Calculated properties

Compound & Symmetry & System & Theory & Remark & Energy of formation [eV] \\
\hline
NiAs-type AlP & - & Al$_{\mathrm{P}}$[0], 72-atom supercell, P-rich conditions & MACE-MPA-0 (machine-learned potential) & - & 2.54 \\
SnAl$_{2}$ZnO$_{6}$ & R3 & Va$_{\mathrm{O}}$[0] (site 1 of 2), 40-atom supercell, elemental reference states & MACE-MPA-0 (machine-learned potential) & - & 5.55 \\
WZn$_{2}$CuO$_{6}$ & P1 & Va$_{\mathrm{O}}$[0] (site 1 of 6), 30-atom supercell, elemental reference states & HSE06 & doubtful: it includes the strain energy of another functional's geometry & 4.15 \\
AlCr$_{8}$Zr$_{3}$ & P3m1 & Va$_{\mathrm{Cr}}$[0] (site 2 of 4), 36-atom supercell, elemental reference states & r²SCAN+rVV10 & - & 1.76 \\